Computed values

We ran r2SCAN ΔSCF on r2SCAN+rVV10 geometries on a surface Hf atom (bonded to 6 O, and to S of the adsorbate; 1.8 Å below the adsorbate-free surface's top heavy atom) beside intact adsorbed HexSH on OH-terminated m-HfO2(-111) (terminal OH: 2.3 nm⁻², bridging OH: 2.3 nm⁻²) (surface concentration Γ = 0.76 nm⁻²) (remark: its lab check passed, but had no case like this; its calibration, in a metal, may not carry over; less sure for a transition metal in a compound) and found that its Hf 4f7/2 core-level binding energy (CLBE, from the surface's pre-adsorption vacuum level, aligned to one measured peak) is 21.40 eV.